{"formula": "Ru2ThSi2", "sg": "Fddd", "case": "(101) face", "xc": "DFT (r2SCAN)", "WF [eV]": 4.0}
{"formula": "Pd2GeSi", "sg": "P21/m", "case": "(011) surface", "xc": "DFT (r2SCAN)", "WF [eV]": 4.7}
{"formula": "NaPtGa2", "sg": "Pnma", "case": "(111) surface", "xc": "r2SCAN+rVV10", "WF [eV]": 3.7}
{"formula": "Th2CaGe2", "sg": "P4/mbm", "case": "(310) face", "xc": "DFT (r2SCAN)", "WF [eV]": 3.3}
{"formula": "Pt2SmGe", "sg": "Pnma", "case": "(101) face", "xc": "DFT (LDA)", "WF [eV]": 3.4}
{"formula": "Co5Ge", "sg": "P-3m1", "case": "(10-10) face", "xc": "DFT (r2SCAN)", "WF [eV]": 4.4}
{"formula": "LaRhSi3", "sg": "I4mm", "case": "(100) surface", "xc": "DFT (r2SCAN)", "WF [eV]": 3.9}
{"formula": "Pt2Co2Ca", "sg": "I4/mmm", "case": "(112) face", "xc": "DFT (r2SCAN)", "WF [eV]": 4.2}
{"formula": "gamma''-Ni3Nb", "case": "(111) face, spin polarisation off", "xc": "DFT (r2SCAN)", "WF [eV]": 4.4}
{"formula": "SnPt3", "sg": "I4/mmm", "case": "(101) face", "xc": "DFT (r2SCAN)", "WF [eV]": 4.9}
{"formula": "Pd6La2Si", "sg": "Immm", "case": "(011) face", "xc": "DFT (r2SCAN)", "WF [eV]": 4.0}
{"formula": "Hf5Ge3B", "sg": "P63/mcm", "case": "(10-10) surface", "xc": "DFT (r2SCAN)", "WF [eV]": 4.5}
{"formula": "Be3Tc", "sg": "P63/mmc", "case": "(0001) face", "xc": "DFT (r2SCAN)", "WF [eV]": 5.0}
{"formula": "Ti7S6", "sg": "P63/mmc", "case": "(0001) face", "xc": "r2SCAN+D4", "WF [eV]": 5.8}
{"formula": "Ni2Mg3", "sg": "P4132", "case": "(110) face, spin polarisation off", "xc": "DFT (r2SCAN)", "WF [eV]": 3.5}
{"formula": "ZrTe3", "sg": "P21/m", "case": "(001) face", "xc": "r2SCAN+D4", "WF [eV]": 5.0}
{"formula": "Au2K", "sg": "P6/mmm", "case": "(10-11) face", "xc": "r2SCAN+rVV10", "WF [eV]": 2.7}
{"formula": "Co2Fe7", "sg": "P-3m1", "case": "(10-16) face", "xc": "DFT (r2SCAN)", "WF [eV]": 4.2}
{"formula": "NiLu2Si6", "sg": "C2/m", "case": "(44-1) face, spin polarisation off", "xc": "DFT (r2SCAN)", "WF [eV]": 4.0}
{"formula": "Tc4Ti4Si7", "sg": "I4/mmm", "case": "(211) face", "xc": "DFT (r2SCAN)", "WF [eV]": 4.5}
{"formula": "IrScLaSrSiO3", "sg": "P4/nmm", "case": "(001) face", "xc": "DFT (r2SCAN)", "WF [eV]": 1.2}
{"formula": "Ga3Re2", "sg": "I4/mmm", "case": "(001) face", "xc": "r2SCAN+rVV10", "WF [eV]": 3.6}
{"formula": "Mo2W3Nb", "sg": "Imma", "case": "(001) face", "xc": "DFT (r2SCAN)", "WF [eV]": 4.6}
{"formula": "AgBi2Te4", "sg": "R-3m", "case": "(0001) surface", "xc": "DFT (LDA)", "WF [eV]": 5.2}